Simulation summary

| Compound | Space group | Case | Theory | Result |
|---|---|---|---|---|
| Hf2NbCN2 | I4mm | (110) surface, thickness t = 11.2 Å | vdW-DF3-opt1 | work function φ 3.18 eV |
| CaRuAsF | P4/nmm | - | PET-MAD-S 1.6 (machine-learned potential) | lowest optical-branch frequency at the BZ center (negative for an imaginary mode) 83.71 cm⁻¹ |